At the r2SCAN level, Ta4NbMn (P4/mmm) shows a plasma energy ħω_p of 6.30 eV, a root-mean-square Fermi velocity of 5.63 ×10⁵ m/s, a ρ·λ of 7.30 ×10⁻¹⁶ Ω m², a min. plasma freq. of 3.89 eV, a maximum plasma energy ħω_p of 7.21 eV and a resistivity × MFP along the best axis of 5.56 ×10⁻¹⁶ Ω m². According to r2SCAN+rVV10, AlYbCsSe3 (Cmcm, no. 63) has a plasma energy ħω_p of 0.60 eV, a root-mean-square Fermi velocity of 1.49 ×10⁵ m/s, a ρ·λ of 333 ×10⁻¹⁶ Ω m², a min. plasma freq. of 0.23 eV, a maximum plasma energy ħω_p of 0.91 eV and a resistivity × MFP along the best axis of 150 ×10⁻¹⁶ Ω m². At the r2SCAN level, CuMnLaSi2 (I-4m2, no. 119) shows a plasma energy ħω_p of 3.75 eV, a root-mean-square Fermi velocity of 4.82 ×10⁵ m/s, a ρ·λ of 18.8 ×10⁻¹⁶ Ω m², a min. plasma freq. of 3.65 eV, a maximum plasma energy ħω_p of 3.95 eV and a resistivity × MFP along the best axis of 15.4 ×10⁻¹⁶ Ω m². At the r2SCAN level, Ir3Rh12Cr (P4/mmm, no. 123) shows a plasma energy ħω_p of 6.93 eV, a root-mean-square Fermi velocity of 4.82 ×10⁵ m/s, a ρ·λ of 5.34 ×10⁻¹⁶ Ω m², a min. plasma freq. of 5.95 eV, a maximum plasma energy ħω_p of 7.37 eV and a resistivity × MFP along the best axis of 4.73 ×10⁻¹⁶ Ω m². At the r2SCAN level, AgPt3Y4 (R-3m, no. 166) shows a plasma energy ħω_p of 5.04 eV, a root-mean-square Fermi velocity of 5.93 ×10⁵ m/s, a ρ·λ of 12.1 ×10⁻¹⁶ Ω m², a min. plasma freq. of 4.80 eV, a maximum plasma energy ħω_p of 5.15 eV and a resistivity × MFP along the best axis of 11.5 ×10⁻¹⁶ Ω m². According to r2SCAN, Zn3AuMg2 (Fmmm, no. 69) has a plasma energy ħω_p of 7.21 eV, a root-mean-square Fermi velocity of 11.6 ×10⁵ m/s, a ρ·λ of 11.3 ×10⁻¹⁶ Ω m², a min. plasma freq. of 7.13 eV, a maximum plasma energy ħω_p of 7.30 eV and a resistivity × MFP along the best axis of 11.2 ×10⁻¹⁶ Ω m². According to r2SCAN, Zr3Al2N (P4132) has a plasma energy ħω_p of 2.04 eV, a root-mean-square Fermi velocity of 2.40 ×10⁵ m/s, a ρ·λ of 32.2 ×10⁻¹⁶ Ω m² and a spin polarization of the current of 25 %. According to r2SCAN, RhW4Ta5 (P4/mmm, no. 123) has a plasma energy ħω_p of 5.03 eV, a root-mean-square Fermi velocity of 5.56 ×10⁵ m/s, a ρ·λ of 12.0 ×10⁻¹⁶ Ω m², a min. plasma freq. of 4.21 eV, a maximum plasma energy ħω_p of 5.40 eV and a resistivity × MFP along the best axis of 10.4 ×10⁻¹⁶ Ω m². According to r2SCAN, NiY2 (C2/m, no. 12) has a plasma energy ħω_p of 2.61 eV, a root-mean-square Fermi velocity of 2.74 ×10⁵ m/s, a ρ·λ of 21.6 ×10⁻¹⁶ Ω m², a min. plasma freq. of 1.88 eV, a maximum plasma energy ħω_p of 3.10 eV and a resistivity × MFP along the best axis of 16.0 ×10⁻¹⁶ Ω m². According to r2SCAN, Al3Zn4MgBa2 (P-4m2, no. 115) has a plasma energy ħω_p of 4.50 eV, a root-mean-square Fermi velocity of 6.51 ×10⁵ m/s, a ρ·λ of 16.5 ×10⁻¹⁶ Ω m², a min. plasma freq. of 4.16 eV, a maximum plasma energy ħω_p of 4.66 eV and a resistivity × MFP along the best axis of 15.0 ×10⁻¹⁶ Ω m². At the r2SCAN level, Ni2PdSn (Fm-3m) shows a plasma energy ħω_p of 6.42 eV, a root-mean-square Fermi velocity of 6.26 ×10⁵ m/s and a ρ·λ of 7.49 ×10⁻¹⁶ Ω m². At the r2SCAN+rVV10 level, Bi4Zn2Ca3 (C2/m, no. 12) shows a plasma energy ħω_p of 2.49 eV, a root-mean-square Fermi velocity of 5.41 ×10⁵ m/s, a ρ·λ of 46.0 ×10⁻¹⁶ Ω m², a min. plasma freq. of 1.60 eV, a maximum plasma energy ħω_p of 3.23 eV and a resistivity × MFP along the best axis of 31.9 ×10⁻¹⁶ Ω m².